rev-vdW-DF2 gives orthorhombic GeTe (shear strain of +4.5% between the [001] and [010] directions) a strain energy per atom of 9.594 meV per atom and a shear stress of 2.633 GPa.
WC predicts that ThSi in Pm-3m (remark: doubtful: it includes the strain energy of another functional's geometry) has an energy difference ΔE with respect to the Pnma phase of 297.6 meV per atom.
PET-OMat-S+D3(BJ) (machine-learned potential) predicts that Mo2SSe3 in P-3m1 (P-3m1 order with 5% unlike pairs) has a cell volume per atom of 19.2 A^3/atom.
PBE predicts that HgCuSBr in Pmma, orthorhombic (biaxial ε∥ = +2%, (100) plane) has an electron band mass of 0.30 m_0.